Simulation summary

Task: estimate the HSE06 result for interstitial O in Dy2OS2 (Pnma) (remark: further charges may be stable; 4f levels left out).
Answer: (0/2−) thermodynamic transition level above the valence band edge 2.19 eV and (0/2−) thermodynamic transition level below the conduction band edge 0.94 eV

Q: What does r2SCAN with HSE06 band edges give for Si replacing Sb (Si<sub>Sb</sub>) in LaPdSbO<sub>6</sub> (P312) (remark: further charges may be stable)?
A: The (0/−) thermodynamic transition level above the valence band edge is 1.24 eV and the (0/−) thermodynamic transition level below the conduction band edge is 2.31 eV.

Task: estimate the r2SCAN+rVV10 with HSE06 band edges result for a native Mo interstitial (Mo<sub>i</sub>) in trigonal HfMo<sub>2</sub>O<sub>8</sub> (P-31c).
Answer: (6+/5+) thermodynamic transition level above the valence band edge 0.92 eV, (6+/5+) thermodynamic transition level below the conduction band edge 3.75 eV, (5+/4+) thermodynamic transition level above the valence band edge 1.48 eV, (5+/4+) thermodynamic transition level below the conduction band edge 3.19 eV, (4+/3+) thermodynamic transition level above the valence band edge 1.99 eV and (4+/3+) thermodynamic transition level below the conduction band edge 2.67 eV

Task: estimate the r2SCAN with HSE06 band edges result for a native S interstitial (S<sub>i</sub>) in Ca<sub>3</sub>SeS<sub>2</sub> (P-3m1) (remark: further charges may be stable).
Answer: (2+/0) thermodynamic transition level above the valence band edge 0.17 eV, (2+/0) thermodynamic transition level below the conduction band edge 2.94 eV, (0/2−) thermodynamic transition level above the valence band edge 3.04 eV and (0/2−) thermodynamic transition level below the conduction band edge 0.07 eV

Task: estimate the r2SCAN with HSE06 band edges result for Hg on Cd's site in HgCdO2 (C2/m) (remark: The perfect crystal gains by a distortion that a defect or a carrier set off in another calculation, so it is probably unstable at 0 K, and these numbers are for the undistorted form).
Answer: (+/0) thermodynamic transition level above the valence band edge 0.33 eV and (+/0) thermodynamic transition level below the conduction band edge 1.61 eV

Task: estimate the r2SCAN with HSE06 band edges result for Cl replacing O (Cl<sub>O</sub>) in BiScO<sub>3</sub> (C2/c) (site 8f at 0.16 0.46 0.37).
Answer: (+/0) thermodynamic transition level above the valence band edge 3.36 eV and (+/0) thermodynamic transition level below the conduction band edge 0.53 eV

Q: What does PBE0 give for a C–W defect pair (C<sub>O</sub>–W<sub>In</sub>) in bixbyite In<sub>2</sub>O<sub>3</sub> (Ia-3) (remark: C_O–W_In(+6) has rearranged away from the named sites; the host may rearrange around C_O–W_In(+6); C_O–W_In(+6) may not be converged; C_O–W_In(+5) has rearranged away from the named sites; the host may rearrange around C_O–W_In(+5); C_O–W_In(+5) may not be converged; a level of C_O–W_In may be missing)?
A: The (6+/5+) thermodynamic transition level above the valence band edge is 1.50 eV.

Task: estimate the r2SCAN with HSE06 band edges result for Zn on S's site in 8H-ZnS (P63mc) (site 2b at 1/3 2/3 0.22).
Answer: (2+/+) thermodynamic transition level above the valence band edge 1.70 eV, (2+/+) thermodynamic transition level below the conduction band edge 1.69 eV, (+/0) thermodynamic transition level above the valence band edge 1.92 eV, (+/0) thermodynamic transition level below the conduction band edge 1.47 eV, (0/−) thermodynamic transition level above the valence band edge 2.83 eV and (0/−) thermodynamic transition level below the conduction band edge 0.55 eV

Q: What does PBE0 give for a Si–vacancy defect pair (Si<sub>B</sub>–Vac<sub>B</sub>) in c-BN?
A: The (+/0) thermodynamic transition level above the valence band edge is 1.51 eV, the (0/−) thermodynamic transition level above the valence band edge is 2.48 eV and the (−/2−) thermodynamic transition level above the valence band edge is 3.40 eV.

Q: What does r2SCAN with HSE06 band edges give for C on O's site in beta-La2WO6 (P212121) (site 4a at 0.17 0.3 0.25) (remark: further charges may be stable)?
A: The (4+/2−) thermodynamic transition level above the valence band edge is 2.97 eV and the (4+/2−) thermodynamic transition level below the conduction band edge is 1.78 eV.

Q: What does HSE06 give for Li replacing Sr (Li<sub>Sr</sub>) in SrCu<sub>2</sub>O<sub>4</sub> (I4<sub>1</sub>/a)?
A: The (+/−) thermodynamic transition level above the valence band edge is 0.88 eV and the (+/−) thermodynamic transition level below the conduction band edge is 1.43 eV.

Task: estimate the PBE0 result for Al vacancy in alpha-Al2O3 (R-3c) (remark: the host may rearrange around v_Al(+1); v_Al can rearrange into a lower defect).
Answer: (+/0) thermodynamic transition level above the valence band edge 1.48 eV

Task: estimate the r2SCAN+rVV10 with HSE06 band edges result for the H interstitial (H<sub>i</sub>) in Rb<sub>3</sub>Pr<sub>3</sub>P<sub>4</sub>S<sub>16</sub> (P-1) (remark: 4f levels left out).
Answer: (+/−) thermodynamic transition level above the valence band edge 1.98 eV and (+/−) thermodynamic transition level below the conduction band edge 1.29 eV

Q: What does HSE06 give for C replacing O (C<sub>O</sub>) in BaGe<sub>2</sub>O<sub>5</sub> (Cmce) (site 8f at 0 0.17 0.4)?
A: The (4+/2+) thermodynamic transition level above the valence band edge is 2.30 eV and the (4+/2+) thermodynamic transition level below the conduction band edge is 1.61 eV.

Q: What does r2SCAN+rVV10 with HSE06 band edges give for Se replacing Cl (Se<sub>Cl</sub>) in AcCl<sub>3</sub> (P6<sub>3</sub>/m) (remark: further charges may be stable)?
A: The (3+/2+) thermodynamic transition level above the valence band edge is 1.07 eV, the (3+/2+) thermodynamic transition level below the conduction band edge is 5.30 eV, the (2+/+) thermodynamic transition level above the valence band edge is 1.49 eV, the (2+/+) thermodynamic transition level below the conduction band edge is 4.88 eV, the (+/0) thermodynamic transition level above the valence band edge is 1.88 eV and the (+/0) thermodynamic transition level below the conduction band edge is 4.49 eV.

Q: What does DD-RSH-CAM give for an As vacancy defect (Vac<sub>As</sub>) in Ba<sub>3</sub>(BO<sub>3</sub>)As (P6<sub>3</sub>/mmc) (remark: further charges may be stable)?
A: The (2+/+) thermodynamic transition level above the valence band edge is 1.13 eV, the (2+/+) thermodynamic transition level below the conduction band edge is 1.74 eV, the (+/0) thermodynamic transition level above the valence band edge is 2.81 eV and the (+/0) thermodynamic transition level below the conduction band edge is 0.06 eV.

Q: What does HSE06 give for an O vacancy defect (Vac<sub>O</sub>) in cubic In<sub>2</sub>Ge<sub>2</sub>O<sub>7</sub> (site 48f at 0.42 0.12 0.12) (remark: further charges may be stable)?
A: The (2+/+) thermodynamic transition level above the valence band edge is 3.06 eV, the (2+/+) thermodynamic transition level below the conduction band edge is 0.03 eV, the (+/0) thermodynamic transition level above the valence band edge is 3.09 eV and the (+/0) thermodynamic transition level below the conduction band edge is 0.00 eV.

Task: estimate the HSE06 result for a Mg–H defect pair (Mg<sub>Si</sub>–H<sub>i</sub>) in 4H-SiC.
Answer: (+/0) thermodynamic transition level above the valence band edge 0.24 eV, (+/0) thermodynamic transition level below the conduction band edge 2.90 eV, (0/−) thermodynamic transition level above the valence band edge 0.65 eV and (0/−) thermodynamic transition level below the conduction band edge 2.49 eV

Q: What does r2SCAN with HSE06 band edges give for In replacing Cd (In<sub>Cd</sub>) in zinc-blende CdS (F-43m) (remark: further charges may be stable)?
A: The (+/0) thermodynamic transition level above the valence band edge is 2.08 eV and the (+/0) thermodynamic transition level below the conduction band edge is 0.03 eV.
In experiments on CdS (P63mc), the defect level below the conduction band is 0.03 eV (for In, donor, Cd site) and the defect level below the conduction band is 33.8 meV (for In, donor, Cd site).

Q: What does r2SCAN with HSE06 band edges give for P replacing S (P<sub>S</sub>) in ordered BeSe<sub>0.5</sub>S<sub>0.5</sub> (I-42d)?
A: The (0/−) thermodynamic transition level above the valence band edge is 1.20 eV and the (0/−) thermodynamic transition level below the conduction band edge is 2.50 eV.

Task: estimate the DD-RSH-CAM result for Cu on Sn's site in Cu2BeSnSe4 (I-4) (remark: further charges may be stable).
Answer: (0/−) thermodynamic transition level above the valence band edge 0.60 eV, (0/−) thermodynamic transition level below the conduction band edge 0.93 eV, (−/2−) thermodynamic transition level above the valence band edge 0.72 eV and (−/2−) thermodynamic transition level below the conduction band edge 0.81 eV

Task: estimate the HSE06 result for Te on the Ge site (Te<sub>Ge</sub>) in BaGeTeO<sub>6</sub> (P-6c2) (remark: further charges may be stable).
Answer: (2+/+) thermodynamic transition level above the valence band edge 2.95 eV, (2+/+) thermodynamic transition level below the conduction band edge 2.00 eV, (+/0) thermodynamic transition level above the valence band edge 3.02 eV and (+/0) thermodynamic transition level below the conduction band edge 1.93 eV

Q: What does HSE06 give for C on O's site in scheelite-type CaMoO4 (I41/a) (remark: further charges may be stable)?
A: The (+/0) thermodynamic transition level above the valence band edge is 3.22 eV, the (+/0) thermodynamic transition level below the conduction band edge is 1.85 eV, the (0/2−) thermodynamic transition level above the valence band edge is 3.80 eV and the (0/2−) thermodynamic transition level below the conduction band edge is 1.26 eV.

Q: What does HSE06 give for O replacing F (O<sub>F</sub>) in BaGeF<sub>6</sub> (R-3m)?
A: The (2+/+) thermodynamic transition level above the valence band edge is 0.58 eV, the (2+/+) thermodynamic transition level below the conduction band edge is 7.99 eV, the (+/0) thermodynamic transition level above the valence band edge is 1.56 eV, the (+/0) thermodynamic transition level below the conduction band edge is 7.01 eV, the (0/−) thermodynamic transition level above the valence band edge is 4.30 eV and the (0/−) thermodynamic transition level below the conduction band edge is 4.26 eV.